Calculated properties

Crystal	Symmetry	Case	experimental value	Theory	Result
LaPtSb	P63mc	-	-	r²SCAN+rVV10	shear modulus 36 GPa; modulus of elasticity 95 GPa
ThCo3Cu2	P6/mmm	double counting: fixed, kelvin: 600	-	PBEsol+DMFT at 600 K with a fixed double counting, paramagnetic	band gap of the paramagnetic state from DMFT 0.0 eV; DMFT mass enhancement 1/Z 2.2; DMFT-calculated electronic heat capacity coefficient per f.u. 65.4 mJ/(mol K²); largest dynamically screened local magnetic moment along a single axis in the paramagnetic phase (DMFT) 0.6 μB; max. local √⟨m_z²⟩ (DMFT) 1.54 μB
CuBeS2	I-42d	-	-	DFT-PBE	total magnetic moment per atom 0.00 μB/atom
K2VF6	C2/m	-	-	r²SCAN+U	calculated band gap 1.33 eV
Rb3Lu2Br9	P-3m1	-	-	r²SCAN+rVV10	mean atomic volume 34.0 Å³/atom
KLiCd2Bi2	Amm2	-	-	DFT-r2SCAN	mean atomic volume 31.0 Å³/atom
TiVCN	P4/mmm	-	-	DFT-r2SCAN	highest magnetic moment on any atom 0.76 μB; magnetization 0.00 T; magnitude of the spin polarization at the Fermi level 0.0 %; energy by which FM order is favored over the best competing order -45 meV per magnetic atom
Dy2O3	R-3	-	Dy2O3 (Ia-3): density 8.16 g/cm³	DFT-r2SCAN	theoretical density 8.04 g cm⁻³; formation energy ΔEcp relative to the most competing phases 116 meV per atom
CsAgLaCl5	Ima2	-	-	r²SCAN+rVV10	calculated min. direct gap 3.74 eV
Li2SiAs2	P2_12_12_1	start: r²SCAN	-	GW (G0W0 from r²SCAN)	calculated band gap 2.31 eV
CaAlSiN3	Pc	-	-	DFT-r2SCAN	total magnetic moment per atom 0.00 μB/atom
MnZr(BO3)2	R-3	-	-	DFT-PBE	mean atomic volume 10.6 Å³/atom